{"compound": "cubic Cu2In", "space_group": "Fd-3m, cubic", "system": "magnesium replacing indium (Mg_In), sublattice concentration 1/8", "method": "PBEsol", "remark": "doubtful", "substitution energy [eV]": -0.45}
{"compound": "Pb7S2Se3Te2", "space_group": "P-1", "system": "Bi substituting for Se (site 1 of 2), 1 in 6", "method": "r2SCAN", "substitution energy [eV]": 2.24}
{"compound": "tetragonal HfMnPd6", "space_group": "P4/mmm, tetragonal", "system": "lithium replacing palladium (Li_Pd) (next to 4 Hf and 8 Pd), sublattice concentration 1/24", "method": "MACE-MPA-0 (machine-learned potential)", "substitution energy [eV]": 0.54}
{"compound": "TiO2-II", "space_group": "Pbcn, orthorhombic", "system": "gadolinium replacing titanium (Gd_Ti), sublattice concentration 1/8", "method": "r2SCAN", "remark": "doubtful: it includes the strain energy of another functional's geometry", "substitution energy [eV]": 2.30}
{"compound": "HfWSi2C4", "space_group": "P3m1", "system": "Ga substituting for Si (site 1 of 2), 1 in 8", "method": "r2SCAN", "substitution energy [eV]": 1.30}
{"compound": "In2AlN3", "space_group": "P63mc", "system": "Ga substituting for Al, 1 in 8", "method": "optB88-vdW", "remark": "doubtful: it includes the strain energy of another functional's geometry", "substitution energy [eV]": 1.88}
{"compound": "tetragonal HfNi4Al3", "space_group": "P4/mmm, tetragonal", "system": "lead replacing aluminum (Pb_Al) (site 3 of 3), sublattice concentration 1/12", "method": "LDA", "remark": "doubtful: it includes the strain energy of another functional's geometry", "substitution energy [eV]": 2.47}
{"compound": "cubic V7Ge", "space_group": "Pm-3, cubic", "system": "silicon replacing germanium (Si_Ge), sublattice concentration 1/4", "method": "MS-PBEl", "remark": "doubtful: it includes the strain energy of another functional's geometry", "substitution energy [eV]": -0.14}